Computed values

With DFT-r2SCAN, we obtain for trigonal Hf2ZrS3Se3 (No. 157) a hole mass (harmonic mean over directions) of 0.324 m_e.
With DFT-r2SCAN, we obtain for the (110) surface of HfRhCuAl (F-43m) (4.4 Å film) a mean distance to the nearest neighbour of 2.530 Å, a distance between the film's outermost nuclei of 2.409 Å and a shortest distance between two atoms of 2.509 Å.
Calculations on a sheet of gray As (R-3m) (3 layers) with r2SCAN+D3(BJ) (remark: doubtful) yield a height between the outermost atoms of 9.149 Å.
Calculations on the Co_Zn defect in zinc-blende ZnS (25% Co substitution) with DFT-r2SCAN yield a calculated widest gap near the Fermi level of 1.277 eV and a calculated gap between filled and empty levels of 1.277 eV. Experimentally, undoped ZnS (zincblende, F-43m) has a band gap of 3.54 eV (300 K, direct).
Calculations on the (0 0 1) surface plane of monoclinic Ru-Ir-Co compound RuIr3Co (No. 12) (t_film = 10.1 Å) with DFT-PBEsol yield a net moment of 0.25 μB/atom.
With DFT-HSE06, we obtain for the (010) surface of BaGaTaO5 (C2/c) (9.4 Å film) a calculated band gap of 2.63 eV.
With DFT-HSE06, we obtain for monoclinic In2Ga5P4As3 (No. 8) a calculated widest gap near the Fermi level of 1.524 eV and a calculated gap between filled and empty levels of 1.524 eV.
With DFT-r2SCAN, we obtain for rhombohedral SrRuO3 (SRO) (No. 166) a density of states within about 0.4 eV of the Fermi level of 0.595 states/eV per atom.